Calculated properties

## RbCdIrBr4Cl2 [C2]
LAK results
remark: doubtful: it includes the strain energy of another functional's geometry
ΔH_mix relative to RbCdIrCl6 (P312) and RbCdIrBr6 (P312): -2.471 meV/atom